First-principles data

r2SCAN+rVV10 predicts that Y2Cu2In (P4/mbm) (+2.4% uniaxial strain along [110]) (remark: doubtful) has an energy relative to the unstrained cell of 3.414 meV/atom. GGA-PBEsol gives LaCu2Ga2 (P4/nmm) a volume of 18 Å³ per atom. HSE06 hybrid DFT gives MgIn7La4Pt2Li2 (P1) (-1.5% biaxial strain in the (001) plane) a density of states within about 0.4 eV of the Fermi level of 0.505 states/eV per atom. HISS predicts that Ti6C (P-31m) has a theoretical band gap of 0.0 eV. DFT-LDA gives rock-salt cadmium oxide (-2% biaxial strain in the (001) plane) a density of states within about 0.2 eV of the Fermi level of 0.130 states/eV per atom, an energy relative to the unstrained cell of 8.248 meV/atom and a mean in-plane stress, positive in tension of -5.506 GPa. HSE06 hybrid DFT predicts that Na3VTe4 (R3m) (at 1.5 GPa) has a volume of 29 Å³ per atom. GGA-PBEsol gives barium hexafluoronickelate(IV) (R-3m) (+1.5% biaxial strain in the (0001) plane) (remark: doubtful) an electron effective mass of 2.08 electron masses. PET-MAD-S 1.6+D3(BJ) (machine-learned potential) gives SrSiV2O8 (P-3m1) a lowest optical phonon at the zone centre (negative if imaginary) of -76.52 cm⁻¹.